Calculated properties

1. ordered InP₀.₅Sb₀.₅(112̄0) slab (space group R3m), 8.8 Å thick film: DFT-PBE electron affinity 3.89 eV
2. HfSe2, sheet: DFT-PBEsol electron affinity 5.57 eV
3. PbCdS₂(112̄0) slab (space group R3̄m), 6.0 Å thick film: PBE+D3 electron affinity 4.06 eV
4. MgCd₂Cl₆ (space group P3̄1m), two-dimensional structure, 1 monolayer: HSE06@PBE electron affinity 3.37 eV
5. PbSnI6 (space group R3), sheet, 1 layer: HSE03 electron affinity 5.34 eV
6. AlInO₃(112̄0) slab (space group R3c), 5.2 Å thick film: HSE06@PBE electron affinity 4.48 eV
7. tetragonal GeO₂(100) slab, 4.4 Å thick film: DFT-PBEsol electron affinity 6.05 eV
8. Tl₃Cl₂I(112̄0) slab (space group P6̄m2), 9.2 Å thick film: DFT-PBE electron affinity 2.75 eV
9. BiSbSe3 (space group R3m), sheet, 1 layer: DFT-HSE06 (remark: doubtful) electron affinity 4.87 eV
10. GaN, (110) film, about 11 Å thick, with In for the outermost Ga: PBE+D4 electron affinity 4.42 eV
11. RbAsF₆(112̄0) slab (space group R3̄), 11.4 Å thick film: LAK electron affinity 3.38 eV
12. wurtzite AlAs (space group P63mc), (10-10) surface, 17.4 Å film: DFT-PBE electron affinity 3.75 eV [experimental value: AlAs (F-43m): electron affinity = 3.5 eV (300 K)]
13. B2NP (space group R3m), (11-20) surface, 7.2 Å film: DFT-PBE electron affinity 4.83 eV
14. GaS, neutral vacant sulfur site in a sheet, supercell of 36 atoms: DFT-PBEsol electron affinity 4.76 eV
15. MgSn5O6 (space group Pmm2), sheet, 1 layer: HSE06@PBE (remark: doubtful) electron affinity 2.54 eV
16. ordered Mg₀.₈Zn₀.₂O(010) slab (space group Immm), 8.4 Å thick film: HSE06@PBE electron affinity 1.83 eV
17. ScIn₂N₃(100) slab (space group Cmc2₁), 10.7 Å thick film: DFT-PBE electron affinity 4.26 eV
18. Hg5SSe2Te2 (space group R3m), (11-20) surface, 6.6 Å film: DFT-PBEsol electron affinity 4.44 eV
19. LiAlO2 (space group P41212), (001) surface, 14.1 Å film: revTPSS electron affinity 2.26 eV
20. YNaOS(112̄0) slab (space group P3m1), 8.5 Å thick film: DFT (LDA) electron affinity 2.36 eV
21. ordered Sn₀.₅Ge₀.₅Se₂ (space group P2/m), two-dimensional structure, 4L: PBE+D3(BJ) electron affinity 5.64 eV
22. SrCd2Sb2 (space group P-3m1), (11-20) surface, 4.8 Å film: DFT-PBE electron affinity 3.17 eV
23. WMoSe₃Te, two-dimensional structure: HSE06@PBE (remark: doubtful) electron affinity 3.47 eV
24. iridarsenite (IrAs₂), (010) surface plane, 6.1 Å thick film: DFT-PBE electron affinity 4.49 eV